LDA+U predicts that monoclinic CuNiO2 (#12) (parallel magnetic moments) has a largest spin moment on one atom of 1.615 μB. GAM gives orthorhombic Cs2AuBi (#63) ((100)-plane biaxial strain: +3%) (remark: doubtful) a hole mass (harmonic mean over directions) of 1.143 m_e. HSE predicts that orthorhombic CoTeMoO6 (#18) (remark: not the ground state) has a net moment of 0.3 μB/atom. HSE predicts that orthorhombic Sc5BiSe4 (#71) ((001)-plane biaxial strain: +0.5%) has a density of states within about 0.2 eV of the Fermi level of 0.462 states/eV per atom. r²SCAN gives rhombohedral Mg4Pd3Au (#166) a lattice constant a of 4.501 Å, a lattice constant c of 22.07 Å, a density of 7.890 g/cm³ and a mean distance to the nearest neighbour of 2.726 Å. r²SCAN gives orthorhombic Pt2NiZn (#47) (antiferromagnetic order between adjacent (100) planes) a net moment of 0.0 μB/atom. r²SCAN predicts that orthorhombic MoSi3C4 (#38) (6 GPa) has a theoretical band gap of 0.0 eV. r²SCAN predicts that trigonal Cd5NiO6 (#157) has a volume of 16 Å³/atom. r²SCAN gives La4Ir3Zn (Pmm2) (+3% uniaxial strain along [100]) a lattice constant a of 4.156 Å, a lattice constant b of 4.396 Å, a lattice constant c of 10.91 Å, a density of 9.976 g/cm³, a mean distance to the nearest neighbour of 2.841 Å and a shortest distance from La to its first shell of neighbours of 2.814 Å. HSE gives orthorhombic MgHF (#46) a theoretical band gap of 6.2 eV. HSE gives cubic Ca6Cr2O (#225) (remark: not the ground state) an energy of formation of -0.5 eV/atom. r2SCAN+rVV10 gives cubic IrAg7 (#225) (3 GPa) a theoretical band gap of 0.0 eV.